At the DFT-r2SCAN level, LaYRu2Ga2 (P-3m1) shows a small-sphere absorption in water over the 400–700 nm range of 15 μm²/μm³ and a small-sphere absorption in water over the 700–1350 nm range of 4.0 μm²/μm³.